DFT results

ordered Zn0.75Hg0.25Se (Pmm2, #25), Pm configuration
functional: GGA-PBEsol
volume: 23.9 Å³/atom

TiZrSnS6 (R-3), R-3 order with 100% unlike pairs
functional: r2SCAN+rVV10
density: 3.791 g/cm³
mean distance to the nearest neighbour: 2.476 Å
lattice constant a: 6.229 Å
lattice constant c: 35.21 Å